DFT results

Q: What does PBEsol on HSE06 geometries give for a phosphorus substitutional on silicon adjacent to interstitial hydrogen in sinoite (Si2N2O) (charge +1, spin 1/2, about C1 symmetry, nucleus: N with 3 Si at 1.72 to 1.73 Å, 2.52 Å from the atom with the most spin) (remark: this charge is never the stable one)?
A: The ¹⁴N isotropic hyperfine coupling constant is 5.58 MHz, the axial part b of the ¹⁴N hyperfine interaction (A∥ = a_iso + 2b) is 2.19 MHz, the ¹⁴N quadrupole coupling constant e²qQ/h is -2.02 MHz and the spin density integrated over the atom's Voronoi cell is 0.038 electrons.

Q: What does r²SCAN on HSE06 geometries give for N on Al's site in wurtzite AlN (P63mc) (charge +1, spin 1/2, about Cs symmetry, nucleus: N with 1 N at 1.45 Å and 3 Al at 1.98 to 2.09 Å, 1.45 Å from the atom with the most spin, mean of 2 alike) (remark: in a test radical the isotropic part was over 25% off the all-electron value)?
A: The ¹⁴N isotropic hyperfine coupling constant is 4.14 MHz and the axial part b of the ¹⁴N hyperfine interaction (A∥ = a_iso + 2b) is 4.56 MHz.

Task: estimate the r²SCAN on HSE06 geometries result for a silicon-on-nitrogen antisite defect in β-Si3N4 (charge +2, spin 1/2, on the N site with 3 Si at a mean 1.73 Å, about C1 symmetry, nucleus: N with 3 Si at 1.70 to 1.76 Å, 2.76 Å from the atom with the most spin) (remark: in a test radical the isotropic part was over 25% off the all-electron value).
Answer: ¹⁴N isotropic hyperfine coupling constant 18.9 MHz and axial part b of the ¹⁴N hyperfine interaction (A∥ = a_iso + 2b) 6.25 MHz

Task: estimate the PBEsol on HSE06 geometries result for a nitrogen substitutional on oxygen adjacent to a missing aluminum atom in α-Al2O3 (R-3c, No. 167) (charge -3, spin 1/2, about C1 symmetry, nucleus: N with 3 Al at 1.82 to 1.89 Å, part of the defect and with the most spin).
Answer: ¹⁴N isotropic hyperfine coupling constant 18.5 MHz, axial part b of the ¹⁴N hyperfine interaction (A∥ = a_iso + 2b) 37.6 MHz, ¹⁴N quadrupole coupling constant e²qQ/h 5.86 MHz and spin density integrated over the atom's Voronoi cell 0.822 electrons

Task: estimate the DD-PBE0 on HSE06 geometries result for a nitrogen substitutional on oxygen in bixbyite In2O3 (Ia-3, No. 206) (charge 0, spin 1/2, about C1 symmetry, nucleus: N with 4 In at 2.13 to 2.48 Å, part of the defect and with the most spin).
Answer: ¹⁴N isotropic hyperfine coupling constant 22.6 MHz, axial part b of the ¹⁴N hyperfine interaction (A∥ = a_iso + 2b) 36.4 MHz, ¹⁴N quadrupole coupling constant e²qQ/h 5.34 MHz and spin density integrated over the atom's Voronoi cell 0.832 electrons

Q: What does PBEsol on HSE06 geometries give for interstitial nickel in GaN (charge +2, spin 1, about C3v symmetry, nucleus: N with 4 Ga at 1.99 to 2.01 Å and 1 Ni at 2.32 Å, 2.32 Å from the atom with the most spin, mean of 3 alike)?
A: The ¹⁴N isotropic hyperfine coupling constant is 9.03 MHz, the axial part b of the ¹⁴N hyperfine interaction (A∥ = a_iso + 2b) is 2.45 MHz, the ¹⁴N quadrupole coupling constant e²qQ/h is -0.81 MHz and the spin density integrated over the atom's Voronoi cell is 0.088 electrons.

Task: estimate the DD-PBE0 on HSE06 geometries result for a nitrogen substitutional on oxygen adjacent to a missing gallium atom in β-Ga2O3 (charge -1, spin 1/2, on the Ga site with 4 O at a mean 1.84 Å and the O site with 3 Ga at a mean 1.87 Å, about C1 symmetry, nucleus: N with 1 O at 1.34 Å and 2 Ga at 1.93 to 2.12 Å, part of the defect and with the most spin) (remark: this charge is never the stable one).
Answer: ¹⁴N isotropic hyperfine coupling constant 31.8 MHz, axial part b of the ¹⁴N hyperfine interaction (A∥ = a_iso + 2b) 34.7 MHz, ¹⁴N quadrupole coupling constant e²qQ/h -4.61 MHz and spin density integrated over the atom's Voronoi cell 0.669 electrons

Q: What does DD-PBE0 on HSE06 geometries give for a nitrogen substitutional on oxygen in HfZrO4 (Pc, No. 7) (polar orthorhombic phase, Hf and Zr in alternate (001) planes, charge +2, spin 1/2, on the O site with 2 Hf and 1 Zr at a mean 2.11 Å, about C1 symmetry, nucleus: N with 1 O at 1.38 Å, 1 Hf at 2.10 Å and 1 Zr at 2.22 Å, part of the defect and with the most spin)?
A: The ¹⁴N isotropic hyperfine coupling constant is 26.9 MHz, the axial part b of the ¹⁴N hyperfine interaction (A∥ = a_iso + 2b) is 38.8 MHz, the ¹⁴N quadrupole coupling constant e²qQ/h is -7.01 MHz and the spin density integrated over the atom's Voronoi cell is 0.750 electrons.

Q: What does HSE06 hybrid DFT give for interstitial hydrogen adjacent to interstitial hydrogen in h-BN (P63/mmc, No. 194) (at the measured lattice, charge +1, spin 1/2, about Cs symmetry, nucleus: N with 1 H at 1.03 Å and 3 B at 1.52 to 1.56 Å, 2.28 Å from the atom with the most spin) (remark: this charge is never the stable one)?
A: The ¹⁴N isotropic hyperfine coupling constant is 17.4 MHz, the axial part b of the ¹⁴N hyperfine interaction (A∥ = a_iso + 2b) is 1.56 MHz, the ¹⁴N quadrupole coupling constant e²qQ/h is 1.65 MHz, the EFG asymmetry (Vxx − Vyy)/Vzz is 0.22, the spin density integrated over the atom's Voronoi cell is 0.025 electrons and the net s-electron spin within the atom's projector augmented-wave sphere is 0.006 electrons.

Q: What does PBEsol on HSE06 geometries give for Mg on Hf's site next to N on O's site in monoclinic HfO2 (P21/c) (charge +2, spin 1/2, on the O site with 3 Hf at a mean 2.08 Å, about C1 symmetry, nucleus: N with 2 O at 1.31 to 1.36 Å, 1 Mg at 2.03 Å and 1 Hf at 2.61 Å, part of the defect and with the most spin)?
A: The ¹⁴N isotropic hyperfine coupling constant is 14.6 MHz, the axial part b of the ¹⁴N hyperfine interaction (A∥ = a_iso + 2b) is 29.8 MHz, the ¹⁴N quadrupole coupling constant e²qQ/h is 4.74 MHz and the spin density integrated over the atom's Voronoi cell is 0.499 electrons.

Q: What does r²SCAN on HSE06 geometries give for a gallium substitutional on silicon adjacent to a nitrogen substitutional on oxygen in quartz (SiO2) (P3221, No. 154) (charge -1, spin 1/2, about C1 symmetry, nucleus: N with 1 Si at 1.69 Å and 1 Ga at 1.87 Å, part of the defect and with the most spin) (remark: in a test radical the isotropic part was over 25% off the all-electron value)?
A: The ¹⁴N isotropic hyperfine coupling constant is 49.8 MHz and the axial part b of the ¹⁴N hyperfine interaction (A∥ = a_iso + 2b) is 40.3 MHz.